With ωB97M-V//ωB97X-D3(BJ), we obtain for the gas-phase dissociative ionization e⁻ + NbCl5(OMe2) → NbCl4(OMe2) + Cl⁺ + 2 e⁻ (remark: not checked against measurements) a thermodynamic threshold energy at 0 K of 15.68 eV.

With B2GP-PLYP-D3(BJ)//ωB97X-D3(BJ), we obtain for the gas-phase ion-pair formation e⁻ + Hf(NiPr2)(OMe)3 → Hf(NiPr2)(OMe)2⁺ (rearranged) + OCH3⁻ + e⁻ (remark: not checked against measurements) a thermodynamic threshold energy at 0 K of 8.93 eV.

Calculations on the gas-phase dissociative electron attachment e⁻ + YH(tBu)2 → YH(tBu) + tBu⁻ with B2GP-PLYP-D3(BJ)//ωB97X-D3(BJ) (remark: not checked against measurements) yield a thermodynamic threshold energy at 0 K of 2.66 eV.

With PBE0-D3(BJ)//ωB97X-D3(BJ), we obtain for the gas-phase dissociative electron attachment e⁻ + ScCp2Br → ScCp2⁻ + Br (remark: not checked against measurements; a ground state's spin is unsure) a thermodynamic threshold energy at 0 K of 4.25 eV.

Calculations on the gas-phase ion-pair formation e⁻ + WCl5(NEt2) → WCl4(NEt2)⁺ + Cl⁻ + e⁻ with B2GP-PLYP-D3(BJ)//ωB97X-D3(BJ) (remark: not checked against measurements) yield a thermodynamic threshold energy at 0 K of 6.32 eV.

With r²SCAN-D4//ωB97X-D3(BJ), we obtain for the gas-phase dissociative ionization e⁻ + Co(CO)(NO)(thf) → Co(NO)(thf)⁺ + CO + 2 e⁻ (thf: tetrahydrofuran) (remark: not checked against measurements; a ground state's spin is unsure) a thermodynamic threshold energy at 0 K of 7.83 eV.

Calculations on FeCl2(CO)⁻ formation from gaseous FeCl2(CO)2 by electron-induced dipolar dissociation with loss of CO⁺ with CCSD(T)//ωB97X-D3(BJ) (remark: not checked against measurements; spin-contaminated) yield a thermodynamic threshold energy at 0 K of 12.19 eV.

With PBE0-D3(BJ)//ωB97X-D3(BJ), we obtain for the process e⁻ + Cr(CO)4(NH3) → Cr(CO)3(NH3)⁻ + CO (DEA, gas phase) (remark: not checked against measurements; the double hybrid and the other functionals disagree) a thermodynamic threshold energy at 0 K of 0.88 eV.

With ωB97M-V//ωB97X-D3(BJ), we obtain for the gas-phase ion-pair formation e⁻ + Zr(NHMe)(NMe2)3 → Zr(NMe2)3⁺ + NHMe⁻ + e⁻ (remark: not checked against measurements) a thermodynamic threshold energy at 0 K of 8.78 eV.

With ωB97M-V//ωB97X-D3(BJ), we obtain for the gas-phase dissociative ionization e⁻ + Y(vinyl)3 → Y(vinyl)2⁺ + C2H3 + 2 e⁻ (remark: not checked against measurements) a thermodynamic threshold energy at 0 K of 8.85 eV.

With ωB97M-V//ωB97X-D3(BJ), we obtain for the gas-phase dissociative ionization e⁻ + Co(CF3)(CO)3 → Co(CO)3⁺ + CF3 + 2 e⁻ (remark: not checked against measurements; a ground state's spin is unsure) a thermodynamic threshold energy at 0 K of 8.93 eV.

With CCSD(T)//ωB97X-D3(BJ), we obtain for Co(SiH3)(CO)2⁻ formation from gaseous Co(SiH3)(CO)3 by electron-induced dipolar dissociation with loss of CO⁺ (remark: not checked against measurements; some of this molecule's thresholds have a large triples correction; spin-contaminated) a thermodynamic threshold energy at 0 K of 14.14 eV.

With PBE0-D3(BJ)//ωB97X-D3(BJ), we obtain for the gas-phase DEA channel TiCl4(thf) + e⁻ → TiCl4⁻ + THF (thf: tetrahydrofuran) (remark: not checked against measurements) a thermodynamic threshold energy at 0 K of -2.28 eV.

Calculations on the gas-phase DEA channel MoO2Cl2(thf) + e⁻ → MoOCl2(thf)⁻ (weakly bound fragment complex) + O (thf: tetrahydrofuran) with ωB97M-V//ωB97X-D3(BJ) (remark: not checked against measurements) yield a thermodynamic threshold energy at 0 K of 3.82 eV.

Calculations on the gas-phase dissociative electron attachment e⁻ + MgCpCl → MgCp + Cl⁻ with CCSD(T)//ωB97X-D3(BJ) (remark: not checked against measurements) yield a thermodynamic threshold energy at 0 K of 1.35 eV.

With PBE0-D3(BJ)//ωB97X-D3(BJ), we obtain for the gas-phase dissociative electron attachment e⁻ + IrCp(CO)(thf) → IrCp(CO)⁻ + THF (thf: tetrahydrofuran) (remark: not checked against measurements) a thermodynamic threshold energy at 0 K of -0.47 eV.